Compound  Space group  System  Method  Surface formation energy [J m-2]
AsSF  P212121  (101) surface  r2SCAN+rVV10  0.19